{"formula": "NpS", "sg": "Fm-3m", "case": "(001) surface, 8.1 Å film", "xc": "PBEsol+SOC", "work function φ [eV]": 2.81}
{"formula": "RhCuSe4(100) slab", "sg": "P2/m, no. 10", "case": "9.6 Å thick film", "xc": "r2SCAN", "density of electronic states g(E) within roughly 0.2 eV on either side of the Fermi level [states/eV per atom]": 0.606}
{"formula": "La2MnAuN", "sg": "P4/mmm", "case": "Co substituting for Mn, 16.7% Co", "xc": "PBEsol+DMFT", "max. long-lived d moment (PM state) [μ_B]": 3.550, "largest unscreened (instantaneous) d-shell local moment [μ_B]": 3.721}
{"formula": "Mn2IrRh2PtAlGa", "sg": "I212121", "xc": "SevenNet-0 (machine-learned potential)", "mean atomic volume [Å^3/atom]": 14.2}
{"formula": "Sn4Si4C3Ge5", "sg": "P1", "case": "Bi substituting for Ge (site 1 of 5), 1 in 10", "xc": "HSE06", "density of electronic states g(E) within roughly 0.4 eV on either side of the Fermi level [states/eV per atom]": 0.091}
{"formula": "blossite (copper pyrovanadate)", "case": "(010) surface plane, 15.2 Å thick film", "xc": "r2SCAN+D3(BJ)", "remark": "not the ground state", "electron affinity [eV]": 6.24}
{"formula": "ReB2-type tungsten diboride(10-10) slab", "sg": "P6_3/mmc, no. 194", "case": "10.1 Å thick film", "xc": "LDA", "remark": "doubtful: it includes the strain energy of another functional's geometry", "surface energy γ [J/m^2]": 3.49}
{"formula": "α-gallium(III) oxide(0001) slab", "case": "9.0 Å thick film", "lab value": "bulk Ga2O3 (α, corundum, R-3c): band gap 5.1 eV", "xc": "HSE06@PBE", "computed band gap [eV]": 4.54}
{"formula": "Pd8AuZn2", "sg": "C2/m", "case": "(100) surface, 13.1 Å film", "xc": "HSE06", "computed band gap [eV]": 0.00}
{"formula": "cesium tetrafluoroarsenate(III)", "sg": "C2, no. 5", "case": "(100) surface plane, 11.4 Å thick film", "xc": "HSE06", "nearest-neighbor distance averaged over all atoms [Å]": 2.018, "slab thickness between the outermost nuclei [Å]": 9.948, "min. internuclear distance [Å]": 1.747}
{"formula": "Al3B2As5", "sg": "R3m, no. 160", "case": "neutral missing boron atom (site 1 of 2), cell size N_atoms = 70", "xc": "r2SCAN", "computed ε(lowest unoccupied) − ε(highest occupied) [eV]": 0.000}
{"formula": "ZrSnS2Se2", "sg": "P-1, no. 2", "xc": "rVV10", "density of electronic states g(E) within roughly 0.4 eV on either side of the Fermi level [states/eV per atom]": 0.297}
{"formula": "PdAu3Cu2In3", "sg": "P-62m", "case": "(10-10) surface, 19.8 Å film", "xc": "r2SCAN", "remark": "doubtful", "density of electronic states g(E) within roughly 0.2 eV on either side of the Fermi level [states/eV per atom]": 0.315}
{"formula": "MgHfFe4", "sg": "F-43m, no. 216", "case": "neutral antisite hafnium on the magnesium sublattice, 24-atom supercell, referenced to the pure elements", "xc": "TM", "remark": "doubtful: it includes the strain energy of another functional's geometry", "formation enthalpy [eV]": -1.35}
{"formula": "HfCo2Ga5(100) slab", "sg": "I4/mmm, no. 139", "case": "5.9 Å thick film", "xc": "r2SCAN", "work function φ [eV]": 4.52}
{"formula": "Pt8Ga", "sg": "I4/mmm, no. 139", "xc": "r2SCAN", "density of electronic states g(E) within roughly 0.4 eV on either side of the Fermi level [states/eV per atom]": 0.904}